| formula | case | theory | d_min(Al–O) [angstrom] | Al-O bond length (max) [angstrom] | interatomic distance of the Al-S bond (substrate to adsorbate) [angstrom] |
|---|---|---|---|---|---|
| bare α-Al2O3 (0001) substrate | surface Al atom (bonded to 3 O, and to S of the adsorbate; 0.3 Å above the adsorbate-free surface's top heavy atom) beside intact adsorbed EtSH, surface concentration Γ = 0.73 nm⁻² | r2SCAN+rVV10 | 1.71 | 1.72 | 2.41 |